Relaxed structures from a DFT study of randomly placed Mg atoms on Rh sites in Rh (Fm-3m); 5.8 per 100 lattice sites

They can include metastable forms, forms that only their symmetry keeps from distorting, and reference structures, such as a clean host or a free molecule. Many lattices were held, and may come from another functional. Learned potentials proposed many of the starting structures, and made any amorphous part.

A periodic cell (12 Mg and 196 Rh atoms), relaxed in PBEsol with the lattice free:
208
Lattice="3.7878 -9.4621 9.4677 3.7799 -7.569 -11.3574 13.2518 5.6802 0.0051" pbc="T T T"
Rh 5.653 -7.576 -9.483
Rh 7.553 -5.685 -9.481
Rh 11.366 -5.674 -9.456
Rh 9.483 -3.805 -9.495
Rh 17.02 -3.785 -9.458
Rh 13.249 -3.805 -9.441
Rh 15.155 -1.892 -9.443
Rh 5.683 -9.453 -7.552
Rh 9.443 -9.46 -7.605
Rh 3.776 -7.582 -7.553
Rh 11.371 -7.595 -7.594
Rh 7.55 -7.536 -7.582
Rh 5.659 -5.698 -7.591
Rh 9.485 -5.665 -7.586
Rh 13.249 -5.699 -7.554
Rh 17.029 -5.684 -7.573
Rh 11.369 -3.817 -7.572
Rh 15.135 -3.795 -7.59
Rh 13.223 -1.886 -7.579
Mg 7.53 -3.839 -7.534
Rh 15.142 0.003 -7.546
Rh 5.673 -11.381 -5.7
Rh 9.46 -11.341 -5.66
Rh 7.572 -9.477 -5.694
Rh 11.355 -9.447 -5.669
Rh 5.68 -7.571 -5.703
Mg 9.465 -7.57 -5.682
Rh 13.238 -7.589 -5.684
Rh 17.055 -7.542 -5.688
Rh 3.8 -5.68 -5.691
Rh 7.538 -5.7 -5.655
Rh 11.371 -5.666 -5.668
Rh 15.143 -5.671 -5.66
Rh 5.64 -3.778 -5.654
Rh 13.262 -3.785 -5.679
Rh 17.021 -3.792 -5.697
Rh 11.401 -1.903 -5.654
Rh 15.13 -1.919 -5.692
Rh 13.245 0.008 -5.68
Rh 9.475 -3.817 -5.639
Rh 7.561 -1.873 -5.636
Rh 9.472 -13.262 -3.788
Rh 7.563 -11.359 -3.794
Rh 11.336 -11.354 -3.75
Rh 15.154 -11.36 -3.785
Mg 5.657 -9.459 -3.783
Rh 9.442 -9.47 -3.776
Rh 13.256 -9.428 -3.754
Rh 17.042 -9.433 -3.802
Rh 3.777 -7.565 -3.784
Rh 7.559 -7.563 -3.756
Rh 15.134 -7.579 -3.764
Rh 18.939 -7.556 -3.786
Rh 11.359 -7.55 -3.786
Rh 5.662 -5.694 -3.791
Rh 9.467 -5.657 -3.763
Rh 13.256 -5.679 -3.78
Rh 17.022 -5.694 -3.777
Rh 3.781 -3.774 -3.773
Rh 7.561 -3.799 -3.817
Rh 11.357 -3.797 -3.773
Rh 15.165 -3.773 -3.794
Rh 5.656 -1.876 -3.784
Rh 9.481 -1.894 -3.819
Rh 13.254 -1.909 -3.763
Rh 7.563 0.018 -3.787
Rh 11.363 0.007 -3.79
Mg 15.143 -0.006 -3.764
Rh 13.241 1.914 -3.778
Rh 9.442 -15.136 -1.887
Rh 11.349 -13.273 -1.897
Rh 15.13 -13.273 -1.892
Rh 7.561 -13.242 -1.899
Rh 5.684 -11.372 -1.879
Rh 9.42 -11.363 -1.901
Rh 13.29 -11.354 -1.918
Mg 17.029 -11.354 -1.883
Rh 7.583 -9.45 -1.878
Rh 11.349 -9.428 -1.929
Rh 15.132 -9.447 -1.901
Rh 18.935 -9.445 -1.889
Rh 5.661 -7.55 -1.863
Rh 9.459 -7.56 -1.905
Rh 17.053 -7.581 -1.898
Rh 13.239 -7.536 -1.889
Rh 3.811 -5.683 -1.884
Rh 7.559 -5.656 -1.888
Rh 11.369 -5.702 -1.891
Rh 15.151 -5.653 -1.904
Rh 5.659 -3.798 -1.888
Rh 9.475 -3.795 -1.883
Rh 13.234 -3.791 -1.885
Rh 17.02 -3.785 -1.861
Rh 1.897 -3.732 -1.893
Rh 3.805 -1.884 -1.887
Mg 7.58 -1.896 -1.888
Rh 11.349 -1.886 -1.896
Rh 15.136 -1.941 -1.883
Rh 5.659 0.029 -1.889
Rh 9.492 0.021 -1.889
Rh 13.205 0.004 -1.885
Rh 11.379 1.913 -1.885
Rh 13.241 3.786 -1.891
Mg 11.334 -11.306 -0.073
Rh 7.55 -15.151 0.004
Rh 9.42 -13.259 -0.01
Rh 7.588 -11.348 0
Rh 15.136 -11.327 -0.004
Rh 5.695 -9.467 -0.006
Rh 17.056 -9.454 0.028
Rh 9.448 -9.428 0.008
Rh 13.262 -9.426 -0.003
Rh 3.802 -7.594 0.001
Rh 7.555 -7.566 -0.015
Rh 11.375 -7.591 0.011
Mg 15.15 -7.55 0.009
Rh 18.92 -7.574 0.02
Rh 5.673 -5.665 0.027
Rh 9.473 -5.673 0
Rh 13.235 -5.666 0.01
Rh 17.058 -5.656 0.005
Rh 3.779 -3.772 -0.012
Rh 7.577 -3.799 0.041
Rh 11.35 -3.785 -0.002
Rh 15.125 -3.792 0.033
Rh 1.884 -1.898 0.007
Rh 5.67 -1.887 0.014
Rh 9.497 -1.902 0.014
Rh 13.232 -1.907 0.001
Rh 3.785 -0.004 -0.006
Rh 7.572 0.019 0.005
Rh 11.366 0.001 0.017
Mg 15.141 -0.003 -0.005
Rh 5.664 1.871 0.01
Rh 9.472 1.91 0
Rh 13.251 1.9 0.006
Rh 11.366 3.789 0.001
Rh 7.581 -13.248 1.897
Rh 5.688 -11.342 1.892
Rh 9.438 -11.343 1.914
Mg 13.324 -11.322 1.94
Rh 7.57 -9.446 1.9
Rh 11.343 -9.443 1.912
Rh 15.17 -9.44 1.913
Rh 5.682 -7.579 1.902
Rh 9.46 -7.567 1.889
Rh 13.238 -7.581 1.918
Rh 17.067 -7.542 1.93
Rh 3.798 -5.683 1.902
Rh 7.57 -5.711 1.882
Rh 11.354 -5.682 1.91
Rh 15.146 -5.654 1.92
Rh 1.898 -3.765 1.911
Rh 5.65 -3.797 1.862
Rh 9.485 -3.786 1.896
Rh 13.257 -3.789 1.893
Rh 17.041 -3.783 1.898
Rh 3.77 -1.886 1.905
Rh 7.572 -1.871 1.859
Rh 11.368 -1.893 1.916
Rh 15.139 -1.907 1.916
Rh 5.679 0.007 1.9
Rh 9.486 0.013 1.863
Rh 13.238 -0.001 1.911
Rh 11.361 1.9 1.893
Mg 7.542 -3.785 3.747
Rh 5.694 -13.23 3.792
Rh 7.567 -11.35 3.787
Rh 5.669 -9.465 3.794
Rh 9.466 -9.456 3.792
Rh 13.26 -9.422 3.83
Rh 3.775 -7.579 3.779
Rh 11.356 -7.561 3.8
Rh 15.148 -7.561 3.78
Rh 7.57 -7.549 3.789
Rh 5.662 -5.698 3.796
Rh 9.473 -5.705 3.784
Rh 13.251 -5.673 3.793
Rh 17.038 -5.677 3.79
Rh 3.808 -3.79 3.788
Rh 11.365 -3.783 3.775
Rh 15.147 -3.778 3.817
Rh 13.239 -1.889 3.791
Rh 9.475 -1.849 3.767
Rh 11.358 0.017 3.801
Rh 15.151 -0.009 3.758
Rh 5.69 -11.354 5.668
Rh 7.57 -9.446 5.688
Rh 5.665 -7.581 5.677
Rh 13.268 -7.573 5.689
Rh 9.465 -7.548 5.683
Rh 3.782 -5.684 5.679
Rh 7.556 -5.708 5.691
Rh 11.378 -5.698 5.686
Rh 15.139 -5.655 5.685
Mg 9.493 -3.773 5.722
Rh 13.229 -3.784 5.703
Rh 17.053 -3.779 5.681
Rh 11.382 -1.86 5.685
Rh 15.141 -1.893 5.675
Rh 5.671 -9.472 7.573
Rh 3.786 -7.57 7.572
Rh 7.548 -7.572 7.577
Rh 11.366 -7.592 7.578
Rh 9.469 -5.71 7.599
Rh 13.252 -5.701 7.561
Rh 15.154 -3.774 7.564
Rh 17.029 -3.781 9.469

A periodic cell (12 Mg and 196 Rh atoms), relaxed in PBEsol with the lattice free:
208
Lattice="3.786 -7.5701 -11.3613 -11.3632 3.7857 -7.5762 7.5771 11.3608 -3.789" pbc="T T T"
Rh 0 7.554 -22.688
Rh -1.869 3.788 -20.832
Rh -0.006 5.657 -20.81
Mg -3.814 3.796 -18.97
Rh 1.895 5.69 -18.951
Rh -5.666 -1.906 -18.895
Rh -3.753 0.013 -18.926
Rh -1.879 1.862 -18.948
Rh 0.012 3.795 -18.944
Rh -1.872 5.722 -18.944
Rh 0.016 7.576 -18.949
Rh -5.701 0.007 -17.063
Rh 3.765 1.911 -17.064
Rh 5.663 3.835 -17.06
Rh -5.673 -3.796 -17.035
Rh -7.565 -1.888 -17.04
Rh -3.765 -1.873 -17.035
Rh -1.872 0.023 -17.03
Rh -3.797 1.862 -17.036
Rh 0.031 1.873 -17.037
Mg -1.852 3.789 -17.005
Rh 1.879 3.792 -17.046
Rh -3.804 5.713 -17.033
Rh 0.021 5.724 -17.042
Rh 3.787 5.674 -17.041
Rh -1.903 7.549 -17.039
Rh 1.932 7.565 -17.043
Mg 0 9.471 -17.035
Rh -3.771 -3.788 -15.152
Rh -5.666 -1.902 -15.167
Rh -7.577 0.011 -15.159
Rh -0.014 -0.01 -15.16
Rh 3.76 3.826 -15.152
Mg -0.014 -3.783 -15.145
Rh -1.917 -1.876 -15.149
Rh 1.89 -1.889 -15.148
Rh -3.799 0.004 -15.15
Rh 3.763 -0.008 -15.14
Rh -5.674 1.885 -15.15
Rh -1.888 1.872 -15.118
Rh 1.898 1.898 -15.145
Mg 5.638 1.911 -15.129
Rh -3.794 3.788 -15.141
Rh 0.029 3.792 -15.12
Rh 7.586 3.812 -15.144
Rh -1.884 5.706 -15.124
Rh 1.877 5.698 -15.144
Rh 5.687 5.676 -15.146
Rh -3.786 7.572 -15.147
Rh 0.007 7.561 -15.127
Rh 3.777 7.575 -15.133
Rh -1.914 9.47 -15.132
Rh 1.918 9.471 -15.131
Rh -3.814 -1.887 -13.257
Rh 3.758 -1.9 -13.261
Rh -5.656 0.01 -13.254
Rh 1.866 0.005 -13.271
Rh 5.662 -0.035 -13.278
Rh -3.77 1.897 -13.264
Rh 0.009 1.891 -13.254
Rh 7.587 1.93 -13.278
Rh -1.91 3.789 -13.281
Rh 9.477 3.806 -13.261
Rh -3.779 5.673 -13.254
Rh 3.784 5.684 -13.252
Rh 7.548 5.689 -13.251
Rh -5.64 7.572 -13.269
Rh 1.896 7.58 -13.258
Rh 5.67 7.581 -13.254
Rh -3.809 9.442 -13.253
Rh 0.006 9.487 -13.274
Rh 0.014 -5.714 -13.237
Rh -1.922 -3.791 -13.239
Rh 1.895 -3.776 -13.242
Rh -0.012 -1.879 -13.235
Rh -1.888 -0.02 -13.239
Rh -7.562 1.859 -13.235
Rh 3.761 1.913 -13.244
Rh -5.702 3.789 -13.25
Rh 1.903 3.79 -13.241
Rh 5.669 3.805 -13.234
Rh 0 5.677 -13.244
Rh -1.895 7.592 -13.248
Rh 3.806 9.46 -13.238
Rh -1.92 11.339 -13.248
Rh -0.016 -3.791 -11.375
Rh -1.901 -1.891 -11.368
Rh 1.878 -1.908 -11.363
Rh -7.575 0.003 -11.36
Rh -3.781 -0.003 -11.357
Mg 3.785 0.005 -11.352
Rh -9.496 1.883 -11.372
Rh -5.657 1.887 -11.377
Rh -1.897 1.9 -11.366
Rh 5.675 1.944 -11.385
Rh -7.545 3.803 -11.373
Rh -3.788 3.788 -11.366
Rh -0.019 3.802 -11.372
Rh 3.769 3.789 -11.357
Rh 7.586 3.773 -11.368
Rh -5.673 5.68 -11.359
Rh -1.886 5.677 -11.365
Rh 1.899 5.672 -11.357
Rh 5.687 5.684 -11.355
Rh 9.442 5.67 -11.375
Rh -3.786 7.575 -11.357
Rh 0.002 7.577 -11.371
Rh 3.783 7.572 -11.356
Rh 7.583 7.578 -11.377
Rh -5.646 9.468 -11.353
Rh -1.883 9.466 -11.374
Rh 1.892 9.464 -11.364
Rh -3.773 11.368 -11.36
Rh 1.882 -5.666 -11.325
Rh 3.773 -3.77 -11.323
Rh 5.68 -1.923 -11.344
Rh 0.005 0.014 -11.345
Rh 1.867 1.917 -11.346
Rh 0.003 11.345 -11.348
Rh -1.906 13.255 -11.347
Rh 1.882 -3.791 -9.46
Rh 0.002 -1.897 -9.474
Rh 3.789 -1.885 -9.453
Rh -5.664 -0.015 -9.468
Rh -1.903 0.004 -9.479
Mg -7.583 1.889 -9.476
Rh -3.805 1.897 -9.471
Rh 0 1.896 -9.478
Rh 3.793 1.903 -9.461
Rh -9.47 3.791 -9.486
Rh -5.649 3.789 -9.454
Rh -1.9 3.787 -9.465
Rh 1.881 3.806 -9.461
Rh 5.676 3.791 -9.469
Rh -7.567 5.633 -9.47
Rh -3.777 5.686 -9.471
Rh -0.013 5.689 -9.486
Rh 3.798 5.672 -9.458
Rh 7.604 5.684 -9.473
Rh -5.688 7.56 -9.484
Rh -1.902 7.566 -9.476
Rh 1.891 7.569 -9.471
Rh 5.677 7.555 -9.481
Rh -0.004 9.449 -9.469
Rh 3.789 9.48 -9.465
Rh -1.879 11.354 -9.485
Rh 1.889 11.358 -9.474
Rh 0.006 13.253 -9.489
Rh 1.875 0.005 -9.433
Rh 5.716 0.014 -9.426
Rh -3.773 9.463 -9.449
Rh -1.898 -1.896 -7.58
Rh 1.885 -1.908 -7.587
Rh -3.787 -0.019 -7.578
Rh -0.03 0.009 -7.591
Rh 3.805 -0.008 -7.609
Rh -5.663 1.884 -7.56
Rh -1.9 1.895 -7.588
Rh 1.889 1.918 -7.592
Rh 5.678 1.892 -7.58
Rh -7.581 3.804 -7.577
Rh -3.79 3.784 -7.561
Rh 0.003 3.786 -7.593
Rh 3.788 3.783 -7.58
Rh -5.69 5.689 -7.566
Rh -1.899 5.689 -7.58
Rh 1.878 5.684 -7.592
Rh 5.7 5.691 -7.591
Rh -3.776 7.577 -7.585
Rh -0.005 7.572 -7.583
Rh 3.791 7.572 -7.628
Rh 7.575 7.58 -7.581
Rh -1.9 9.473 -7.593
Rh 1.877 9.458 -7.575
Rh 5.704 9.456 -7.607
Rh -0.009 11.35 -7.58
Rh 3.789 11.389 -7.609
Rh 1.88 13.241 -7.595
Rh 1.882 -3.759 -5.683
Rh -0.021 -1.911 -5.715
Rh -1.867 0.001 -5.698
Mg 1.906 0.011 -5.695
Rh -3.788 1.889 -5.708
Rh -0.03 1.903 -5.666
Rh 3.817 1.941 -5.691
Rh -5.697 3.789 -5.698
Rh -1.893 3.802 -5.712
Rh 1.868 3.757 -5.668
Rh -3.787 5.692 -5.702
Rh -0.004 5.686 -5.691
Mg 3.795 5.693 -5.688
Rh -1.874 7.562 -5.674
Rh 1.857 7.567 -5.699
Rh 5.737 7.575 -5.679
Mg 3.826 9.458 -5.718
Rh 7.59 9.496 -5.693
Rh 5.678 11.358 -5.68
Rh -0.013 -0.024 -3.808
Rh -1.914 1.871 -3.819
Rh 1.903 1.897 -3.817
Rh -0.041 3.79 -3.822
Rh 3.823 3.771 -3.798
Rh 1.881 5.718 -3.799
Rh 5.697 9.464 -3.762
Rh 3.803 7.556 -3.741
Mg -0.033 1.845 -1.884
Mg 1.923 3.794 -1.912
Rh 3.805 5.677 -1.928

A periodic cell (12 Mg and 196 Rh atoms), relaxed in PBEsol with the lattice free:
208
Lattice="0.0042 7.5756 11.3599 0.0019 -11.3611 7.5717 15.1439 0.0008 0.005" pbc="T T T"
Rh 15.137 0.002 0.009
Rh 3.808 -1.891 1.896
Rh 7.593 -1.886 1.898
Mg 11.366 -1.89 1.888
Rh 15.121 -1.881 1.896
Rh 1.886 0.006 1.891
Rh 5.677 0.003 1.885
Rh 9.456 0.039 1.897
Rh 13.277 0.02 1.896
Rh 1.893 -5.674 3.786
Rh 5.675 -5.672 3.79
Rh 9.472 -5.676 3.792
Rh 13.252 -5.674 3.793
Rh 3.789 -3.78 3.784
Rh 7.578 -3.778 3.764
Rh 11.364 -3.793 3.806
Rh 15.137 -3.808 3.76
Rh 1.903 -1.886 3.759
Rh 5.676 -1.889 3.773
Rh 9.46 -1.887 3.805
Rh 13.256 -1.89 3.785
Rh 0.001 0.044 3.779
Rh 3.799 -0.007 3.796
Rh 7.57 -0.003 3.805
Rh 11.354 0.013 3.817
Rh 1.914 1.861 3.797
Rh 5.687 1.894 3.788
Rh 9.468 1.867 3.817
Rh 13.227 1.876 3.798
Rh 5.665 -7.574 5.618
Rh 3.798 -5.698 5.629
Rh 1.873 -7.578 5.655
Rh 9.484 -7.576 5.682
Rh 13.267 -7.577 5.671
Rh 0.009 -5.663 5.692
Rh 7.566 -5.659 5.651
Rh 11.337 -5.695 5.683
Rh 1.901 -3.806 5.653
Rh 5.694 -3.78 5.657
Rh 9.46 -3.785 5.655
Rh 13.234 -3.807 5.68
Rh 3.768 -1.88 5.664
Rh 7.561 -1.888 5.679
Rh 11.379 -1.904 5.667
Mg 15.135 -1.894 5.67
Rh 1.907 0.008 5.709
Rh 5.676 0 5.664
Rh 9.474 -0.013 5.712
Rh 13.229 0.02 5.676
Rh 0.004 1.851 5.698
Rh 3.79 1.905 5.681
Rh 7.575 1.894 5.678
Rh 11.35 1.92 5.701
Rh 1.926 3.791 5.69
Rh 5.672 3.775 5.692
Rh 13.246 3.78 5.728
Mg 7.525 -7.566 7.539
Rh 11.353 -7.573 7.547
Rh 1.883 -5.681 7.546
Rh 13.228 -5.684 7.543
Rh 9.456 -1.921 7.546
Rh 15.145 3.767 7.542
Rh 1.883 -9.481 7.567
Rh 5.675 -9.511 7.565
Rh 9.467 -9.501 7.554
Rh 13.259 -9.458 7.572
Rh 0.012 -7.596 7.575
Mg 3.803 -7.57 7.587
Rh 5.701 -5.655 7.566
Rh 9.466 -5.64 7.566
Rh 0.021 -3.772 7.558
Mg 3.808 -3.808 7.563
Rh 7.566 -3.799 7.572
Rh 11.365 -3.789 7.567
Rh 1.912 -1.903 7.575
Rh 5.698 -1.88 7.563
Rh 13.23 -1.907 7.592
Rh 3.806 -0.012 7.561
Rh 7.554 0.007 7.557
Rh 11.378 0.007 7.578
Rh 15.135 0.006 7.591
Rh 1.907 1.911 7.559
Rh 5.686 1.889 7.575
Rh 9.447 1.91 7.557
Rh 13.259 1.887 7.587
Rh 3.804 3.784 7.584
Rh 7.575 3.785 7.572
Rh 11.348 3.787 7.58
Mg 15.139 -5.647 9.437
Mg 9.426 -0.001 9.44
Rh 3.796 -9.501 9.488
Rh 7.56 -9.485 9.475
Rh 11.376 -9.514 9.468
Rh 0.011 -9.444 9.457
Rh 1.919 -7.578 9.466
Rh 5.695 -7.576 9.522
Mg 9.511 -7.57 9.504
Rh 13.195 -7.584 9.452
Rh 3.779 -5.673 9.521
Rh 7.558 -5.64 9.491
Rh 11.406 -5.643 9.472
Rh 5.685 -3.799 9.481
Rh 9.467 -3.787 9.471
Rh 13.248 -3.772 9.472
Rh 1.912 -3.75 9.477
Rh 3.827 -1.888 9.486
Rh 7.553 -1.917 9.466
Rh 11.349 -1.908 9.465
Rh 15.129 -1.929 9.452
Mg 1.891 0.009 9.484
Rh 5.682 0 9.473
Rh 13.265 -0.003 9.45
Rh 3.818 1.895 9.467
Rh 7.55 1.921 9.471
Rh 11.357 1.904 9.458
Rh 15.13 1.94 9.483
Rh 1.92 3.754 9.464
Rh 5.675 3.808 9.462
Rh 9.473 3.774 9.464
Rh 13.24 3.79 9.475
Mg 0.008 5.672 9.463
Rh 3.775 5.674 9.47
Rh 7.558 5.675 9.452
Rh 11.381 5.673 9.485
Rh 11.358 3.751 11.343
Rh 9.449 5.687 11.343
Mg 0.003 -7.6 11.394
Rh 3.767 -7.576 11.357
Rh 7.566 -7.568 11.369
Rh 11.407 -7.571 11.384
Rh 1.926 -5.661 11.38
Rh 5.684 -5.677 11.373
Rh 9.485 -5.657 11.399
Rh 13.217 -5.671 11.385
Rh 0.01 -3.79 11.388
Rh 3.795 -3.763 11.358
Rh 7.578 -3.787 11.383
Rh 11.351 -3.758 11.366
Rh 1.895 -1.904 11.379
Rh 5.684 -1.89 11.369
Rh 9.463 -1.929 11.374
Rh 13.272 -1.907 11.368
Rh 3.814 0.012 11.385
Rh 7.571 -0.001 11.378
Mg 11.388 0.006 11.403
Rh 15.108 -0.003 11.386
Rh 1.902 1.912 11.377
Rh 5.686 1.901 11.362
Rh 9.45 1.93 11.376
Rh 13.271 1.915 11.369
Rh 0.013 3.772 11.373
Rh 3.791 3.786 11.363
Rh 7.567 3.801 11.357
Rh 1.915 5.68 11.381
Rh 5.685 5.683 11.369
Rh 13.256 5.689 11.364
Rh 9.459 -7.567 13.221
Rh 13.258 -3.786 13.246
Rh 1.902 0.005 13.244
Rh 3.789 1.9 13.248
Rh 5.688 3.783 13.248
Rh 0.004 -5.666 13.284
Rh 3.808 -5.669 13.256
Rh 7.572 -5.679 13.265
Rh 11.353 -5.681 13.266
Rh 1.895 -3.798 13.264
Rh 5.688 -3.778 13.253
Rh 9.469 -3.775 13.276
Rh 3.786 -1.897 13.25
Rh 7.579 -1.893 13.253
Rh 11.367 -1.915 13.281
Rh 15.145 -1.877 13.256
Rh 5.695 0.007 13.276
Rh 9.442 0.007 13.266
Rh 13.258 0.004 13.302
Rh 0.012 1.865 13.25
Rh 7.571 1.887 13.25
Rh 11.364 1.94 13.277
Rh 1.896 3.807 13.262
Rh 9.455 3.785 13.262
Rh 13.281 3.765 13.256
Rh 1.918 -5.681 15.126
Rh 5.681 -5.677 15.144
Rh 9.473 -5.673 15.146
Rh 13.242 -5.671 15.137
Rh 0.004 -3.762 15.139
Rh 3.793 -3.796 15.141
Rh 7.57 -3.792 15.144
Rh 1.901 -1.9 15.143
Rh 5.682 -1.903 15.146
Rh 9.467 -1.897 15.146
Rh 13.252 -1.899 15.149
Rh 0.008 0.001 15.15
Rh 3.784 -0.013 15.12
Rh 11.367 0.002 15.123
Rh 11.37 -3.795 15.165
Rh 7.572 0.002 15.161
Rh 1.915 -3.777 17.035
Rh 5.677 -3.786 17.042
Rh 9.47 -3.8 17.033
Rh 13.237 -3.767 17.046
Rh 0.008 -1.927 17.027
Rh 3.798 -1.893 17.022
Rh 7.568 -1.913 17.019
Rh 11.353 -1.871 17.028
Rh 3.779 -3.782 18.928
Rh 7.589 -3.779 18.927
Rh 11.371 -3.766 18.916
